Computed values

We ran rev-vdW-DF2 on the band of the bend of OH bonded to B and Hf (the higher in wavenumber of 2 such; one mode per cell) at the reacting site after the step B-O-H* + HfCl4 → B-O-HfCl3* + HCl (earlier: BCl3 binds at O-H and loses Cl as HCl, then H2O replaces the grafted group's Cl with OH, releasing HCl (twice)) on SiO2(101) (α-cristobalite, 4.9 single silanols/nm²) (lateral cell size 1.6 nm²) (remark: not checked against measurements; the product may have lower forms) and found that its infrared intensity (per cell, field normal to the surface) is 8.2 km/mol.